Q: What does HSE06 ΔSCF on r2SCAN geometries give for an In atom (neighbours O at 2.03, 2.09, 2.10, 2.20 and 2.27 Å; nearest metal Zn at 3.08 Å; 2.49 Å from the defect) at interstitial H (charge +1; as a hydroxyl; nearest metals In at 2.5 Å, In at 2.5 Å, In at 2.8 Å, In at 3.0 Å and In at 3.3 Å) in amorphous 4:1:1 indium-gallium-zinc oxide (remark: not checked against measurements; a learned potential made the glass; without the cell's charged background, about 0.2 eV higher per unit of positive charge)?
A: The In 3d core-level shift (CLS) from the mean In binding energy in the pristine film is 0.32 eV.

Q: What does BEEF-vdW on rev-vdW-DF2 geometries give for an ordered monolayer of the thiol C11H24S (R-SH → RS* + ½ H2, R = undecyl) on clean RuAl(110) surface (3.19 molecules per nm², 2 per cell) (remark: this kind of calculation missed its lab check; r2SCAN+rVV10's magnetism here may be an artefact; such changes were mostly too negative)?
A: The change in work function after coating (Δφ) is -0.94 eV.

Task: estimate the r2SCAN molecular dynamics result for a recoiling B atom in BN (F4̄3m) (bonded to 4 N, 184-atom cell at 0 K, kicked about 3° off [-1-1-1], 68° from pointing at a bonded neighbour, on a line that passes 0.2 Å from the N atom 4.7 Å ahead).
Answer: max. PKA displacement (E_PKA = 11.9 eV) 1.41 Å, max. PKA displacement (E_PKA = 14.3 eV) 1.62 Å, max. PKA displacement (E_PKA = 17.2 eV) 1.96 Å, max. PKA displacement (E_PKA = 18.8 eV) 2.33 Å, max. PKA displacement (E_PKA = 20.6 eV) 3.14 Å and max. PKA displacement (E_PKA = 22.6 eV) 3.30 Å

Q: What does transition-state theory on rev-vdW-DF2//r2SCAN+rVV10 give for the reaction InCl3(g) → InCl2* + Cl* (dissociative adsorption; the two halves go to neighbouring atoms of two dimers in one row) at whichever two nearby dimer atoms give the lowest path (bare Ge and bare Ge) on clean Ge(001) 2×1 (2.56 nm² cell) (remark: r2SCAN+rVV10 missed its lab check on barriers; a lower path may exist; a state with two lone dangling bonds may have a lower, spin-polarized form; the saddle may be that of another motion)?
A: The log10[k(300 °C)/s⁻¹], starting from the adsorbed state is 9.9, the log10[k(400 °C)/s⁻¹], starting from the adsorbed state is 10.3 and the log10[k(500 °C)/s⁻¹], starting from the adsorbed state is 10.7.

Q: What does PBEsol ΔSCF on r2SCAN+rVV10 geometries give for a Si atom (bonded to 3 H and N, and to N of the surface) of intact adsorbed SiH3(NMe2) on clean AlN(101̄0) (coverage 1.08 per nm²) (remark: its lab check passed, but had no case like this; at best metastable, as a reacted form is lower)?
A: The Si 2p3/2 BE (vs. E_vac of the adsorbate-free surface, one-point calibration to experiment) is 106.06 eV.

Q: What does rev-vdW-DF2 give for the reaction 3 Mo((CH3)3CN)2(N(CH3)2)2(g) + 5 SiCl4(g) → Mo3Si(s) + 6 CH3C(CH2)CH3(g) + 6 CH3NCH2(g) + 4 SiCl2(g) + 3 N2(g) + 12 HCl(g) (remark: this method missed its lab check, putting depositions too far uphill)?
A: The ΔE_elec of reaction is 25.45 eV, the free energy change of the reaction at 200 °C, 1 bar of each gas is 5.87 eV, the free energy change of the reaction at 300 °C, 1 bar of each gas is 2.30 eV and the free energy change of the reaction at 400 °C, 1 bar of each gas is -1.27 eV.

Q: What does PBEsol ΔSCF on r2SCAN+rVV10 geometries give for a Si atom (in H8NSi3; bonded to 3 H and N; Si-N 1.84 Å) of reacted trisilylamine (split into H8NSi3 (on Ga and O) and H (on Ga)) on clean β-Ga₂O₃(010) slab (coverage 0.73 per nm²) (remark: its lab check passed, but had no case like this; the surface is metastable, as it has a lower form; other products may be lower)?
A: The Si 2p3/2 BE (vs. E_vac of the adsorbate-free surface, one-point calibration to experiment) is 107.47 eV.

Q: What does r2SCAN-D4/SMD//B3LYP-D4 with 12 explicit outer waters give for the aqueous half-reaction [Ru(C6H5O7)(H2O)3] + e⁻ ⇌ [Ru(C6H5O7)(H2O)3]⁻ (ligand, in any protonation state: citrate) (remark: the method's mean absolute error on like measurements is 0.30 V; a structure keeps a stray imaginary mode)?
A: The standard redox potential (vs. SHE) is -0.66 V.

Q: What does RPBE at r2SCAN's lattice give for nitrogen on the gallium site (NGa) in hexagonal GaN (charge +3, Cs symmetry, local vibrational mode: the 3rd highest of 6)?
A: The harmonic wavenumber ν̃ is 858 1/cm.

Task: estimate the DFT-r2SCAN result for a tellurium–bismuth defect pair (TeSi–BiSi) in c-Si (in its lowest form at each charge).
Answer: donor level (0/+1) above Ev 0.69 eV, pressure coefficient of the (+1/0) transition level relative to the valence band maximum -11 meV/GPa and shift per unit pressure of the (+1/0) trap depth measured from the conduction band edge, EC − ET -7 meV/GPa

Q: What does RPBE give for S diffusion along the coincidence interface of Ir(111) with O-terminated α-quartz SiO2(0001) (matched at 13:4 surface cells, rotated by 13.9°, SiO2 strained by -0.4% and -0.4%) (remark: the same calculation in r2SCAN missed its lab check; an idealized interface)?
A: The energy of substitutional S above the most favourable S configuration there is 0.42 eV, the energy of the S–vacancy complex on Ir sites above the most stable S configuration there is 0.00 eV and the ΔE_int for S (interstitial or interstitialcy, relative to the most stable S state there) is 0.21 eV.

Task: estimate the result of a mean-field microkinetic model on r2SCAN+rVV10//rev-vdW-DF2 (worse than guessing on published processes) for thermal ALD of Ni on Ni(111) from NiCl2, then HCOOH (doses: 10 Pa for 2 s then 100 Pa for 10 s, with 5 s purges) (remark: this model missed its lab check; growth may be false or begin too cold, as the functionals may put it too far downhill; self-limited growth, with solid NiCl2 favoured).
Answer: net Ni GPC at 300 °C 0.27 atoms/nm²

Q: What does r2SCAN on HSE06 geometries give for a germanium–aluminum defect pair (GeZr–AlZr) in monoclinic ZrO₂ (charge 0, spin 1/2, about C1 symmetry, nucleus: O with 4 Zr at 2.13 to 2.29 Å, 2.83 Å from the atom with the most spin) (remark: a lower, rearranged state exists)?
A: The ¹⁷O quadrupole coupling constant is 0.64 MHz and the spin-up minus spin-down electron count in the atom's Voronoi cell is 0.015 electrons.

Q: What does HSE06-D3(BJ)//r2SCAN+rVV10 give for the reaction PH2C(CH3)3(g) → PHC(CH3)3* + H* (dissociative adsorption) at two atoms of one trimer (bare As and bare As) on clean InAs(111)B-(2×2) surface (1.92 nm² cell) (remark: not checked against measurements)?
A: The E_ads before reaction (negative = bound) is -0.60 eV and the reaction energy relative to the separated reactants is -0.53 eV.

Task: estimate the HISS result for Sc on Si's site next to a vacancy of Si in 4H-SiC (P63mc) (on the hexagonal site of Si and the quasi-cubic site of Si, net spin 2 μB at charge -1 and 3 μB at charge -2, in a metastable form at charge -1) (remark: the same atoms are lower as another defect; may be a broken-symmetry spin state; the spin is unsure; the pair isn't bound at some charges; such barriers missed their lab check, and real ones can be far lower).
Answer: classical barrier for electron capture at charge state -1 (configuration-coordinate diagram) 1.80 eV and activation barrier for capture of an electron at charge -1, Marcus model 1.68 eV

Task: estimate the r2SCAN+rVV10 result for a free-standing (-111) film of 6 cation layers cut from monoclinic (P21/c) Hf0.5Zr0.5O2 (Hf and Zr in alternate planes, bare, doped with 2 Lu for Hf and 1 O vacancy per 44 Å² cell, dopants in the middle layers) (remark: not checked against measurements; the k-mesh can miss a band edge; 4f levels left out).
Answer: ionization energy (IE) on the side with the higher vacuum energy 6.83 eV, IP (surface with the lower vacuum level) 6.80 eV, depth of the conduction band minimum below the higher of the two surface vacuum levels 3.16 eV, E_vac − E_CBM on the side where the vacuum level is lower 3.13 eV and computed band gap (counting any surface states) 3.67 eV

Q: What does PW6B95-D3(BJ)//ωB97X-D3(BJ) give for the gas-phase protolysis SiH(CH3)3 + CH3C(O)OH → Si(CH3)3(OC(CH3)(O)) + H2?
A: The ΔrH(298 K) is -95.8 kJ mol⁻¹.

Task: estimate the ωB97X-D3(BJ) result for the gas-phase protolysis WH2Cp2 + CH3CH2OH → WH2(CH3CH2O)Cp + CpH.
Answer: R_W–C (reacting bond in reactant 1) 2.22 Å, Mayer bond index for the W-C bond that reacts in the first reactant 2.46, Hirshfeld stockholder charge of the first reactant's tungsten atom 0.17 e, d(H–O) of the reacting bond in the second reactant 0.96 Å and Mayer bond order (MBO) of the reactive H–O bond in the second reactant 0.98

Q: What does ωB97M-V//ωB97X-D3(BJ) give for the gas-phase ligand exchange Pt(MeCp)(CH3)3 + Al(C2H5)3 → Pt(C2H5)(MeCp)(CH3)2 + Al(C2H5)2(CH3) (remark: not checked against measurements)?
A: The ΔrH(298 K) is -19.1 kJ mol⁻¹, the ΔGr at 1 bar and 100 °C is -20.6 kJ mol⁻¹, the ΔGr at 1 bar and 200 °C is -21.5 kJ mol⁻¹, the ΔGr at 1 bar and 300 °C is -22.6 kJ mol⁻¹ and the ΔGr at 1 bar and 400 °C is -23.7 kJ mol⁻¹.

Q: What does r2SCAN+rVV10 give for wurtzite GaN co-doped with Li (2.08% of cation sites) and Ti (4.17% of cation sites) (stress-free, one quasi-random Ga45Ti2LiN48 cell, uniform polarization reversal through the layered hexagonal structure)?
A: The mean anion displacement between the two polarization states, relative to the cations is 1.268 Å and the Z* of an anion averaged over its travel is -2.97 e.

Q: What does RPBE//rev-vdW-DF2 give for HCOOH* → COOH* + H* on Ru(101̄5) already carrying 5.9 × 10¹⁴ C₂H₅/cm² (1.35 nm² cell) (remark: the layer rearranges into a lower form than its reference; the layer rearranges into a higher form than its reference, and a lower one may exist; the layer has a lower arrangement that the search missed; the search may have missed a lower arrangement of the layer)?
A: The Ea of the reverse step, with the products adsorbed apart as the reference is 1.62 eV.

Task: estimate the r2SCAN+rVV10 result for polar Pca21 HfO₂ containing 12.5 Y atoms per 100 cation sites and 3.12 compensating vacancies per 100 O sites (dopants successively filling adjacent cation sheets normal to [001]) (stress-free, Hf28Y4O62 cell, uniform polarization reversal through the tetragonal structure) (remark: not checked against measurements; a more distorted form of the stress-free polar phase is lower).
Answer: barrier height for polarization switching 34.6 meV per formula unit and ΔE(reversed − initial), same dopant site occupancy 11.3 meV per formula unit

Q: What does r2SCAN ΔSCF on r2SCAN+rVV10 geometries give for a C atom (in C6H14N; bonded to H, N and 2 C; one of 2 alike) of the adsorbed product of the step SiH3(NiPr2) → SiH3* + NiPr2* on bare (111)-oriented copper surface (coverage 1.14 per nm²) (remark: not checked against measurements; the product may have lower forms)?
A: The core-level C 1s binding-energy shift (relative to C bonded to H, N and 2 C in gaseous SiH3(NiPr2), after adding the adsorbate-free surface's work function) is -1.44 eV, the initial-state part of the C 1s shift (relative to C bonded to H, N and 2 C in gaseous SiH3(NiPr2), after adding the adsorbate-free surface's work function) is 1.03 eV and the final-state (screening) part of the C 1s shift (relative to C bonded to H, N and 2 C in gaseous SiH3(NiPr2), after adding the adsorbate-free surface's work function) is -2.47 eV.

Q: What does DFT-r2SCAN give for an In atom (bonded to 4 O; 3.57 Å from the defect) at interstitial H (charge +1; as a hydroxyl; nearest metals Ga at 2.4 Å, Ga at 2.5 Å, Ga at 3.2 Å, Ga at 3.2 Å and In at 3.5 Å) in amorphous 2:3:1 indium-gallium-zinc oxide (remark: such values missed their lab check, which had only other elements; a learned potential made the glass; includes a lasting rearrangement of the glass; the sign means little, as η is near 1)?
A: The ¹¹⁵In nuclear quadrupole coupling constant (C_Q) is 201 MHz and the asymmetry parameter η of the electric field gradient tensor is 0.98.